With HSE06+BSE, we obtain for Zr3GeO8 (No. 121) (+2% biaxial strain in (110), no Poisson relaxation) an Eb (lowest direct exciton) of 0.594 eV, an E_opt (first bright exciton) of 5.351 eV and a refractive index n at 589 nm with electron-hole interaction of 2.243.
With HSE06+BSE, we obtain for Cs2TlCl3 (No. 71) (+1.5% biaxial strain in (001), no Poisson relaxation) an Eb (lowest direct exciton) of 1.329 eV, an E_opt (first bright exciton) of 3.790 eV and a refractive index n at 589 nm with electron-hole interaction of 1.912.
With HSE06+BSE, we obtain for AgScGeS4 (No. 82) an Eb (lowest direct exciton) of 0.389 eV.
Calculations on RbSnInBr4Cl2 (No. 5) with HSE06+BSE yield an Eb (lowest direct exciton) of 1.197 eV.
Calculations on double perovskite Sr2AlNbO6 with HSE06+BSE yield an Eb (lowest direct exciton) of 0.756 eV and a refractive index n at 589 nm with electron-hole interaction of 2.207.
Calculations on Rb2TlAsO4 (No. 44) with HSE06+BSE yield an Eb (lowest direct exciton) of 1.025 eV, an E_opt (first bright exciton) of 3.891 eV and a refractive index n at 589 nm with electron-hole interaction of 2.000.
With HSE06+BSE, we obtain for Cs2RbAsF6 (No. 225) an Eb (lowest direct exciton) of 1.433 eV, an E_opt (first bright exciton) of 4.386 eV and a refractive index n at 589 nm with electron-hole interaction of 1.666.
Calculations on MgSc2HfO6 (No. 146) with G0W0+BSE yield an Eb (lowest direct exciton) of 0.994 eV, an E_opt (first bright exciton) of 6.506 eV and a refractive index n at 589 nm with electron-hole interaction of 2.006.
Calculations on SnSiO4 (No. 17) with HSE06+BSE yield an Eb (lowest direct exciton) of 1.852 eV, an E_opt (first bright exciton) of 2.912 eV and a refractive index n at 589 nm with electron-hole interaction of 1.696.
Calculations on CsRbCaClI3 (Imm2) with HSE06+BSE yield an Eb (lowest direct exciton) of 0.721 eV, an E_opt (first bright exciton) of 4.271 eV and a refractive index n at 589 nm with electron-hole interaction of 1.961.
With HSE06+BSE, we obtain for SrTiF6 (No. 225) (lattice fixed to that of SrSnF6) an Eb (lowest direct exciton) of 4.075 eV, an E_opt (first bright exciton) of 4.135 eV and a refractive index n at 589 nm with electron-hole interaction of 1.517.
With HSE06+BSE, we obtain for BaLa2SnO6 (No. 146) (remark: doubtful) an Eb (lowest direct exciton) of 0.490 eV and a refractive index n at 589 nm with electron-hole interaction of 2.075.
With HSE06+BSE, we obtain for NaO (No. 136) an Eb (lowest direct exciton) of 3.434 eV, an E_opt (first bright exciton) of 2.995 eV and a photon energy at which the absorption coefficient reaches 10 μm⁻¹ of 2.939 eV.
With HSE06+BSE, we obtain for NaCaLuH6 (No. 174) ((0001)-plane biaxial strain: -1.5%) (remark: doubtful) an Eb (lowest direct exciton) of 0.485 eV, an E_opt (first bright exciton) of 4.266 eV and a refractive index n at 589 nm with electron-hole interaction of 2.350.
Experimentally, BN (cubic, F-43m) has a refractive index of 2.12. Experimentally, BN (hBN, P63/mmc) has an exciton binding energy of 149 meV, or 0.149 eV (single crystal, optical absorption and cathodoluminescence). Calculations on r-BN (R3m) with HSE06+BSE yield an Eb (lowest direct exciton) of 0.832 eV, an E_opt (first bright exciton) of 5.196 eV and a refractive index n at 589 nm with electron-hole interaction of 2.204.
When SrO (Fm-3m) is measured, the refractive index is 1.87 (average index). Calculations on rock-salt SrO (Fm-3m) with HSE06+BSE yield an Eb (lowest direct exciton) of 0.432 eV, an E_opt (first bright exciton) of 4.446 eV and a refractive index n at 589 nm with electron-hole interaction of 2.070.